ordered Mg0.5Zn0.5Se0.5Te0.5 (space group R3m) was studied in PBEsol, where its formation energy per atom equals -0.78 eV atom⁻¹. LaPt3B (space group Pm-3m) was studied in PBEsol, where its formation energy per atom equals -0.66 eV atom⁻¹.